Computed values

La₂₄Ga₇SbO₄₈ (space group Cm) by DFT-PBEsol -> net moment 0.00 μB per atom
scandium hafnium nitride (Sc₃Hf₂N₄) (space group C2/m) by DFT-r2SCAN -> net moment 0.00 μB per atom